antiperovskite Mn3AlN: theory against experiment

### Band gap
| source | value | notes |
|---|---|---|
| optB88-vdW | 0.00 eV | calculated |
| SCAN | 0.00 eV | calculated |
| DFT (PBEsol) | 0.00 eV | calculated |
| DFT (PBE) | 0.00 eV | calculated |
| revPBE | 0.00 eV | calculated |
| measured | 0 eV | a metal, no gap |

### Lattice constant a
| source | value | notes |
|---|---|---|
| DFT (PBEsol) | 3.724 Å | calculated |
| measured | 3.854 Å | polycrystal, 298 K, XRD |